Computed values

Calculations on TlRe8Te8Se8Cl31 in P1 with HSE06+D3 yield a calculated band gap of 2.0 eV.
Calculations on the niobium gallium germanide NbGaGe in Fdd2, #43 with r2SCAN+rVV10 yield a density of 8.07 g/cm³, an energy above competing phases of 29 meV/atom, a cohesive energy of 4.99 eV/atom and a states at Fermi level of 0.30 per eV per atom.
Calculations on the sodium bismuth scandium telluride Na<sub>2</sub>BiScTe<sub>4</sub> in P2/m, #10 with r2SCAN+rVV10 yield a volume of 30 Å³ per atom.
With DFT-HSE06, we obtain for CaSnTeO<sub>6</sub> in P312, #149 a calculated band gap of 4.6 eV.
With DFT-HSE06, we obtain for Ga<sub>23</sub>Ge<sub>2</sub>As<sub>12</sub>P<sub>11</sub> in P3m1, #156 a volume of 22 Å³ per atom.
With r2SCAN+rVV10, we obtain for the thallium molybdenum oxide TlMoO<sub>3</sub> in Pm-3m, #221 a formation energy of -1.7 eV per atom.
With r2SCAN+rVV10, we obtain for CdSe in P3121 a density of 6.58 g/cm³, an energy above competing phases of 61 meV/atom and a cohesive energy of 2.68 eV/atom. In the lab, CdSe (P63mc) shows a density of 5.74 g/cm³ (300 K) and a cohesive energy of 484 kJ/mol (heats of formation).
With DFT-r2SCAN, we obtain for the (011) surface plane of Hf-Mo compound HfMo<sub>7</sub> in C2/m, #12 a surface energy of 2.8 J/m².